DFT results

crystal  symmetry  case  method  static dielectric constant
scheelite ScVO4  -  -0.75% equibiaxial strain in (001)  r2SCAN  20.9
CsRbLiRhBr6  P3m1  +1.5% biaxial strain in the (11-20) plane  r2SCAN  7.7